Computed values

orthorhombic HRhSe2 (Pmn21, no. 31) | rVV10 | Voigt–Reuss–Hill shear modulus: 22.08 GPa | aggregate Young's modulus Y (VRH): 55.26 GPa | Voigt-Reuss-Hill Poisson ratio ν_VRH: 0.252
HfTi2GeO8 (Cmmm) | GGA-PBEsol | Voigt–Reuss–Hill shear modulus: 112.9 GPa | aggregate Young's modulus Y (VRH): 290.2 GPa | Voigt-Reuss-Hill Poisson ratio ν_VRH: 0.285 | longitudinal sound speed in the polycrystalline material: 7.787 km/s | shear sound speed (polycrystalline): 4.272 km/s
monoclinic SSi2Te3 (C2, no. 5) | PET-OMAD-S (machine-learned potential) (remark: doubtful: it relaxed to a cell whose proportions differ from the given one's by over 8%) | Voigt–Reuss–Hill shear modulus: 12.21 GPa | aggregate Young's modulus Y (VRH): 29.18 GPa | Γ-point frequency of the computational cell's topmost phonon branch: 464.8 1/cm | Voigt-Reuss-Hill Poisson ratio ν_VRH: 0.195 | longitudinal sound speed in the polycrystalline material: 2.689 km/s | shear sound speed (polycrystalline): 1.656 km/s
orthorhombic Al2As3Ga2P (Cmm2, no. 35) | PET-OMAD-S (machine-learned potential) | Voigt–Reuss–Hill shear modulus: 37.49 GPa | aggregate Young's modulus Y (VRH): 95.12 GPa | Voigt-Reuss-Hill Poisson ratio ν_VRH: 0.269 | empirically estimated Vickers hardness: 5.661 GPa | longitudinal sound speed in the polycrystalline material: 5.307 km/s | shear sound speed (polycrystalline): 2.985 km/s